Simulation summary

AgIn (space group P4/mmm), (100) plane strained biaxially by +1%
functional: PBE
remark: doubtful
energy relative to the unstrained cell: 0.212 meV/atom

SrCaMg4 (space group P63mc)
functional: PBEsol
formation energy: -0.11 eV per atom

theta-Al2O3 (space group C2/m), +4.5% biaxial strain in the (001) plane, other dimensions held
functional: PBE
mean distance to the nearest neighbour: 1.837 Å
shortest distance from O to its first shell of neighbours: 1.792 Å
longest distance from O to its first shell of neighbours: 2.100 Å

PbSrTiZrO₆ (space group F4̄3m)
functional: r2SCAN
remark: doubtful
electron effective mass: 0.70 electron masses

Mn₂Bi₂Rh₂O₉ (space group Pbam)
functional: PBE+U
volume: 13.9 Å³ per atom

VNbN₂ (space group P3m1)
functional: PBE
density: 5.959 g/cm³
mean distance to the nearest neighbour: 1.913 Å
lattice constant a: 3.109 Å
lattice constant c: 5.721 Å
mean distance from the V site to its 4 nearest neighbours: 1.924 Å

thortveitite-type indium germanate (space group C2/m), under uniaxial strain of +1.6% in the [100] direction, other dimensions fixed
functional: PET-OMat-S (machine-learned potential)
energy relative to the unstrained cell: 2.100 meV/atom
uniaxial stress, positive in tension: 3.070 GPa

Ga₂NAs (space group P3m1)
functional: r²SCAN+rVV10
remark: doubtful: it includes the strain energy of another functional's geometry
formation energy: -0.18 eV per atom

In₃GaSe₂S₂ (space group P3m1)
functional: HSE06@PBE
computed smallest direct gap: 1.258 eV

osbornite (titanium nitride)
functional: BLYP
density of states within about 0.2 eV of the Fermi level: 0.462 states/eV per atom
mean Fermi velocity: 6.514 10⁵ m/s

NbV₃S₈ (space group C2/m)
functional: HSEsol
magnetic moment: 0.32 μB per atom

CaLi₅ (space group P6/mmm)
functional: PBE
lowest optical phonon at the zone centre (negative if imaginary): -53.12 cm⁻¹